amorphous In-Ga-O with In:Ga = 3:1, O atom (bonded to 3 In and 1 Ga at 1.86 to 2.33 Å), defect-free, quenched sample 7
functional: DFT-r2SCAN
remark: such values missed their lab check; a learned potential made the glass
quadrupole coupling C_Q of ¹⁷O: -2.15 MHz
field-gradient asymmetry η: 0.51

amorphous Ga2O3, O atom (bonded to 3 Ga at 1.81 to 1.91 Å), defect-free, quenched sample 8
functional: DFT-r2SCAN
remark: such values missed their lab check; a learned potential made the glass
quadrupole coupling C_Q of ¹⁷O: 6.07 MHz
field-gradient asymmetry η: 0.29

amorphous Ga-Zn-O with Ga:Zn = 1:2, O atom (neighbours Zn at 1.89 Å (which has 3 O), Zn at 1.95 Å (5 O), Zn at 1.98 Å (5 O); 3.06 Å from the defect) at interstitial H (charge -1; as H on metal; nearest metals Zn at 1.6 Å, Zn at 1.6 Å, Ga at 3.0 Å, Zn at 3.5 Å and Zn at 3.6 Å)
functional: LAK on r²SCAN geometries
remark: such values missed their lab check; a learned potential made the glass; usually not the lowest form at this charge; includes a lasting rearrangement of the glass
quadrupole coupling C_Q of ¹⁷O: 2.71 MHz
field-gradient asymmetry η: 0.52

amorphous In-Ga oxide (In:Ga = 1:2), O atom (bonded to 3 Ga; 2.91 Å from the defect) at an O vacancy (charge +2; the missing O was bonded to 3 Ga; nearest metals Ga at 1.9 Å, Ga at 2.2 Å, Ga at 2.6 Å, In at 2.8 Å and Ga at 3.1 Å)
functional: HSE06 on r²SCAN geometries
remark: such values missed their lab check; a learned potential made the glass; includes a lasting rearrangement of the glass
quadrupole coupling C_Q of ¹⁷O: 5.19 MHz

amorphous In-Zn-O with In:Zn = 1:3, O atom (bonded to 2 In and 2 Zn at 2.02 to 2.41 Å), defect-free, quenched sample 5
functional: DFT-r2SCAN
remark: such values missed their lab check; a learned potential made the glass; the sign means little, as η is near 1
quadrupole coupling C_Q of ¹⁷O: 2.84 MHz
field-gradient asymmetry η: 0.95

amorphous In-Ga-Zn oxide (In:Ga:Zn = 2:1:2), O atom (bonded to 2 In, 1 Ga and 1 Zn; 3.93 Å from the defect) at an O vacancy (charge +2; the missing O was bonded to 2 In and 1 Zn; nearest metals In at 2.3 Å, Zn at 2.6 Å, Zn at 2.8 Å, In at 2.9 Å and Zn at 3.2 Å)
functional: HSE06 on r²SCAN geometries
remark: such values missed their lab check; a learned potential made the glass
quadrupole coupling C_Q of ¹⁷O: -1.73 MHz

amorphous In-Zn-O with In:Zn = 5:1, O atom (bonded to 3 In; 3.73 Å from the defect) at interstitial H (charge -1; as H on metal; nearest metals Zn at 1.7 Å, In at 2.0 Å, Zn at 2.5 Å, Zn at 3.2 Å and In at 3.3 Å)
functional: HSE06 on r²SCAN geometries
remark: such values missed their lab check; a learned potential made the glass; usually not the lowest form at this charge
quadrupole coupling C_Q of ¹⁷O: 4.26 MHz

amorphous In-Zn-O with In:Zn = 1:1, O atom (bonded to 1 In and 3 Zn at 1.88 to 2.13 Å), defect-free, quenched sample 7
functional: HSE06 on r²SCAN geometries
remark: such values missed their lab check; a learned potential made the glass
quadrupole coupling C_Q of ¹⁷O: -1.89 MHz